First-principles data

amorphous Ta2O5 with 4.7 OH per nm², reaction [C4H9O3P]H* + Ru(EtCp)2 → [C4H9O3P]Ru(EtCp)* + EtCpH (Ru(EtCp)2 = bis(ethylcyclopentadienyl)ruthenium) at a full inhibitor layer of butylphosphonic acid (bound by BuPO3H2 + OH* → PC4H10O3* + H2O; 4.7 per nm²), less one molecule per cell,, 1.27 nm² cell / optB88-vdW//r²SCAN+rVV10 (remark: not checked against measurements; one patch of a glass that a learned potential made; the reference layer relaxed to a lower form; the slab has a lower form) / energy change of reaction from isolated reactants to adsorbed products: -0.12 eV
bare Ru(0001), reaction Ru(tmm)(CO)3 → Ru(tmm)(CO)2* + CO* (Ru(tmm)(CO)3 = tricarbonyl(trimethylenemethane)ruthenium) at a full inhibitor layer of isopropanol (bound by iPrOH → C3H7O* + ½ H2; 3.8 per nm²), 1.57 nm² cell, gas at 10 Pa / transition-state theory on r²SCAN+rVV10 (remark: not checked against measurements; from a constrained structure, not a true saddle; the inhibitors move aside, over an unknown barrier; the rate leaves out the wait in a deeper state, so may be far too fast; the top may be a constrained point on the way into the layer; with estimated vibrations) / log10 of the net rate per site in s⁻¹ at 150 °C, ignoring competing reactions: -7.1 / log10 of the net rate per site in s⁻¹ at 250 °C, ignoring competing reactions: -5.9 / log10 of the net rate per site in s⁻¹ at 350 °C, ignoring competing reactions: -5.0
encounter complex in the gas-phase addition reaction of MoO₂Cl₂ with H₂O yielding MoO(OH)₂Cl₂, singlet state / ωB97M-V//ωB97X-D3(BJ) (remark: not checked against measurements) / enthalpy minus the summed enthalpies of the isolated reactants, all at 298 K: -36.4 kJ mol⁻¹
alpha-quartz O₂Si, P–B defect pair (P_Si–B_Si), charge -1, spin 1/2, about C1 symmetry, nucleus: O with 1 P at 1.61 Å and 1 Si at 1.62 Å, 1.61 Å from the atom with the most spin, the lower in isotropic coupling's size of 2 such / PBEsol on HSE06 geometries (remark: this charge is never the stable one) / isotropic part of the ¹⁷O hyperfine tensor: -25.0 MHz / anisotropic ¹⁷O hyperfine coupling constant b (A∥ = a + 2b): -3.35 MHz / nuclear quadrupole coupling constant of ¹⁷O: -7.45 MHz / net unpaired spin inside the atomic Voronoi polyhedron: 0.023 electrons